Simulation summary

| compound | space group | system | theory | remark | result |
|---|---|---|---|---|---|
| Ta-Ti-V-Pd compound TaTiV$_2$Pd$_{12}$ | I4/mmm | - | DFT (PBEsol) | - | density of electronic states g(E) within roughly 0.4 eV on either side of the Fermi level 0.740 states/eV per atom; highest spin moment of any atom 1.667 μB |
| Na$_5$InF$_8$ (sodium indium fluoride) | R-3m | - | DFT (PBEsol) | - | compression modulus 37 GPa |
| Ba$_2$La$_2$O$_5$ (barium lanthanum oxide) | P4/mmm | constrained to the Ba$_2$Y$_2$O$_5$ lattice | DFT (r2SCAN) | doubtful | hole effective mass (harmonic mean over directions) 1.082 mₑ |
| Ir-Hg-Ga compound Ir$_2$HgGa | P4$_2$/mmc | - | DFT (r2SCAN) | doubtful: two programs disagree under PBEsol | relative energy vs. Fm-3m ordering -73.69 meV atom⁻¹ |
| Co2PtAl4 | Imm2 | - | DFT (r2SCAN) | - | density of electronic states g(E) within roughly 0.2 eV on either side of the Fermi level 0.439 states/eV per atom |
| Na$_2$AgAuS$_2$ (sodium silver gold sulfide) | P-6m2 | - | MS0 | - | formation enthalpy -0.6 eV atom⁻¹ |
| BAl3N2P2 | P3m1 | - | DFT (r2SCAN) | - | formation enthalpy -0.4 eV atom⁻¹ |
| TaHfS₂Se₂ | No. 12 | biaxially strained by -0.75% in the (100) plane | r²SCAN+D3(BJ) | - | longest S–neighbour distance in the first coordination sphere 2.521 Å; ε$_{zz}$ (z normal to the (100) plane) 0.296 % |
| LiO$_2$Br | Cmcm | - | MACE-MPA-0+D3(BJ) (machine-learned potential) | - | lowest zone-center optical phonon frequency (negative if imaginary) 68.69 1/cm |
| C$_{14}$H$_4$Te$_{12}$ | P-1 | - | rVV10 | - | formation enthalpy 0.6 eV atom⁻¹ |
| In$_3$AgAs$_2$Te$_2$ | P-4m2 | +2.25% [001]/[100] shear strain | DFT-LDA | - | E(ε) − E(0) 1.195 meV atom⁻¹; shearing stress 0.578 GPa |
| Na$_3$Ba$_3$As$_2$Bi | P-62m | - | DFT (PBEsol) | - | formation enthalpy -0.8 eV atom⁻¹ |
| Gd2HfN2S2 | I4/mmm | - | DFT (PBEsol) | - | volume 17 Å^3/atom |
| Ba$_2$SrO$_3$ (barium strontium oxide) | Immm | Immm site ordering | rigid-ion Morse (force field) | - | volume 20 Å^3/atom |
| Ir2Ga5 | C2/c | - | HSE12s | - | volume 16 Å^3/atom |
| HfNbMoS6 | R3 | - | r²SCAN+SOC | not the ground state | density of electronic states g(E) within roughly 0.2 eV on either side of the Fermi level 0.347 states/eV per atom; highest spin moment of any atom 1.750 μB; maximum absolute site-resolved orbital moment m$_{orb}$ 0.040 μB |
| Mg-Y-Ag compound MgY$_2$Ag | I-4m2 | - | DFT (PBEsol) | - | density of electronic states g(E) within roughly 0.4 eV on either side of the Fermi level 0.944 states/eV per atom; relative energy vs. P4mm ordering 20.08 meV atom⁻¹ |
| LaNi4Sb2 | R-3m | - | DFT (PBEsol) | - | formation enthalpy -0.4 eV atom⁻¹ |
| PbGe$_3$S$_4$ | Pmmm | - | DFT (r2SCAN) | doubtful: it includes the strain energy of another functional's geometry | formation enthalpy -0.2 eV atom⁻¹ |
| 2H-aluminum nitride | - | +3% [1-100]/[11-20] shear strain | hybrid DFT (HSE06) | - | conduction-band effective mass 0.30 mₑ |
| VSn3Se5Te3 | P3m1 | - | r²SCAN+rVV10 | - | formation enthalpy -0.4 eV atom⁻¹ |
| ScAgSe$_2$ (scandium silver selenide) | R-3m | - | hybrid DFT (HSE06) | - | computed smallest direct gap 2.568 eV |
| Ti-Co compound Ti$_2$Co | I4/mmm | [110] axis strained uniaxially by +1.2% | LDA (VWN) | - | density of electronic states g(E) within roughly 0.2 eV on either side of the Fermi level 0.958 states/eV per atom; average Fermi velocity 2.590 10⁵ m/s; highest spin moment of any atom 0.000 μB |
| C8H6N2O2Te4 | P-1 | - | PBEsol+D3(BJ) | - | density of electronic states g(E) within roughly 0.4 eV on either side of the Fermi level 0.097 states/eV per atom |